Calculated properties

At the GGA-PBE level, the (010) surface of SnSi3 (space group Fmm2) (9.7 Å film, hydrogen-capped) shows a distance between the slab's top and bottom atomic planes, not counting H of 8.366 angstrom and a closest contact distance among atoms other than hydrogen of 2.370 angstrom.
According to MACE-MPA-0 (machine-learned potential), FeNiSi2 (space group Pmn2_1) has a GH of 103.7 GPa, an E_VRH of 259.1 GPa, a ν_VRH of 0.249, a polycrystalline longitudinal elastic wave velocity vl of 7.187 km/s, a S-wave velocity of the polycrystalline material of 4.156 km/s and a Debye characteristic temperature from elastic data of 603.3 K.
At the GGA-PBE level, ordered Ta0.75Nb0.25N (space group Cmm2) shows a compression modulus of 331 GPa.
At the GGA-PBEsol level, ordered Zr0.5Ti0.5Ge0.5Si1.5 (space group C2) shows a unit cell dimension a of 4.970 angstrom, a b-axis lattice constant of 8.499 angstrom, a unit-cell parameter c of 5.046 angstrom, a calculated density of 5.293 g cm⁻³, an avg. NN distance rNN of 2.609 angstrom and an angle between the a and c axes of the conventional cell of 119.4 degrees.